ZrPS [P4/nmm, #129], (100) surface, 3.6 Å film | r²SCAN | surface energy 0.73 J/m²
Ag₂Al [C2/c, #15], (110) surface, 8.2 Å film | vdW-DF2 (remark: doubtful: it includes the strain energy of another functional's geometry) | surface energy 0.87 J/m²
LaIrSbO [P4/nmm], (100) surface, 10.5 Å film | SevenNet-l3i5 (machine-learned potential) | surface energy 0.72 J/m²
Ir₄PtAl₅ [P4/mmm, #123], (110) surface, 8.3 Å film | r2SCAN+SOC (remark: doubtful: it includes the strain energy of another functional's geometry) | surface energy 2.13 J/m²
SrIrZn₂ [R3̄m, #166], (112̄0) surface, 10.7 Å film | HSE (remark: doubtful: it includes the strain energy of another functional's geometry) | surface energy 1.09 J/m²
SrS₃ [Aea2, #41], (010) surface, 8.1 Å film | HSE | surface energy 0.25 J/m²
D019 Ti₃Sn, (0001) surface, 9.4 Å film | GGA-PBEsol | surface energy 1.74 J/m²
Zn₆S₅Se [P31m, #157], (101̄0) surface, 11.4 Å film | r2SCAN+SOC (remark: doubtful: it includes the strain energy of another functional's geometry) | surface energy 0.48 J/m²
brannerite UTi₂O₆, (010) surface, 5.6 Å film | PBEsol+U+SOC (remark: doubtful: it includes the strain energy of another functional's geometry) | surface energy 1.05 J/m²
YScAs [P4/nmm, #129], (101) surface, 7.2 Å film | HISS (remark: doubtful: it includes the strain energy of another functional's geometry) | surface energy 1.59 J/m²
Ag₂Cu [P4/nmm, #129], (001) surface, 11.1 Å film | LDA (remark: doubtful: it includes the strain energy of another functional's geometry) | surface energy 1.28 J/m²
CaScTaIr2 [I-4m2], (100) surface, 8.7 Å film | PET-MAD-S 1.6 (machine-learned potential) | surface energy 1.64 J/m²
La₂RuIr₃ [P6₃/mmc, #194], (101̄0) surface, 9.4 Å film | r²SCAN | surface energy 1.63 J/m²
PtPd2Au [C2/m], (11-20) surface, 4.2 Å film | EAM (force field) | surface energy 1.88 J/m²
TiVMoCo [F4̄3m, #216], (110) surface, 4.2 Å film | HISS (remark: doubtful: it includes the strain energy of another functional's geometry) | surface energy 2.81 J/m²
wolframite-type InTaO₄, (001) surface, 7.8 Å film | MACE-MPA-0+D3(BJ) (machine-learned potential) | surface energy 1.56 J/m²